DFT results

According to r²SCAN+rVV10 with independent particles and HSE06's gap, at 589 nm, rubidium tantalum selenide (Rb$_3$TaSe$_4$) (Pnma) has a Δn at 589 nm (for hν < direct E$_g$) of 0.027 and a refractive index at 589 nm (for photon energies below the direct gap) of 2.24.
At the r²SCAN+rVV10 with independent particles and HSE06's gap, at 589 nm level, SnC2O4 (C2/c) shows a Δn at 589 nm (for hν < direct E$_g$) of 0.146 and a refractive index at 589 nm (for photon energies below the direct gap) of 1.90.
According to r²SCAN+rVV10 with independent particles and HSE06's gap, at 589 nm, Na$_2$S (sodium sulfide) (P6$_3$/mmc) has a Δn at 589 nm (for hν < direct E$_g$) of 0.009 and a refractive index at 589 nm (for photon energies below the direct gap) of 2.04.
At the r²SCAN with independent particles and HSE06's gap, at 589 nm level, silver magnesium fluoride (AgMgF$_5$) (C2/c) shows a Δn at 589 nm (for hν < direct E$_g$) of 0.484 and a refractive index at 589 nm (for photon energies below the direct gap) of 1.80.
According to r²SCAN with independent particles and HSE06's gap, at 589 nm, Cd$_2$(AsO$_4$)F (C2/c) has a Δn at 589 nm (for hν < direct E$_g$) of 0.021 and a refractive index at 589 nm (for photon energies below the direct gap) of 1.78.
At the r²SCAN+rVV10 with independent particles and HSE06's gap, at 589 nm level, Ag$_3$I$_2$Cl (Imm2) shows a Δn at 589 nm (for hν < direct E$_g$) of 0.045 and a refractive index at 589 nm (for photon energies below the direct gap) of 2.21.
At the r²SCAN with independent particles and HSE06's gap, at 589 nm level, TiO(SeO$_4$) (Pnma) shows a Δn at 589 nm (for hν < direct E$_g$) of 0.201 and a refractive index at 589 nm (for photon energies below the direct gap) of 1.96.
At the r²SCAN with independent particles and HSE06's gap, at 589 nm level, orthorhombic tantalum(V) nitride shows a Δn at 589 nm (for hν < direct E$_g$) of 0.174 and a refractive index at 589 nm (for photon energies below the direct gap) of 3.21.
At the r²SCAN+rVV10 with independent particles and HSE06's gap, at 589 nm level, Sn$_3$O$_4$ (tritin tetroxide) (P2$_1$/c) shows a Δn at 589 nm (for hν < direct E$_g$) of 0.195 and a refractive index at 589 nm (for photon energies below the direct gap) of 2.53.
According to r²SCAN+rVV10 with independent particles and HSE06's gap, at 589 nm, GaO (gallium monoxide) (Pbca) has a Δn at 589 nm (for hν < direct E$_g$) of 0.163 and a refractive index at 589 nm (for photon energies below the direct gap) of 2.06.
According to r²SCAN+rVV10 with independent particles and HSE06's gap, at 589 nm, LaOBr3 (P21) has a Δn at 589 nm (for hν < direct E$_g$) of 0.952 and a refractive index at 589 nm (for photon energies below the direct gap) of 2.40.
According to r²SCAN with independent particles and HSE06's gap, at 589 nm, MgCdSi$_2$Se$_6$ (C2) has a Δn at 589 nm (for hν < direct E$_g$) of 0.100 and a refractive index at 589 nm (for photon energies below the direct gap) of 2.46.
At the r²SCAN+rVV10 with independent particles and HSE06's gap, at 589 nm level, CaC2-type barium peroxide shows a Δn at 589 nm (for hν < direct E$_g$) of 0.144 and a refractive index at 589 nm (for photon energies below the direct gap) of 1.85.
At the r²SCAN+rVV10 with independent particles and HSE06's gap, at 589 nm level, Cd2Br5(CN) (Cm) shows a Δn at 589 nm (for hν < direct E$_g$) of 1.084 and a refractive index at 589 nm (for photon energies below the direct gap) of 2.10.